First-principles data

LaCuZnFeO6 (Pc) | r2SCAN+U shifted to the HSE06 gap | long-wavelength limit of the optical refractive index n∞: 3.17 | ε_inf: 10.1 | index of refraction n for 589 nm light: 3.76 | zero-frequency electronic birefringence Δn(0): 0.456 | birefringence (λ = 589 nm): 1.171 | threshold energy for direct absorption of 1 per micrometer: 1.20 eV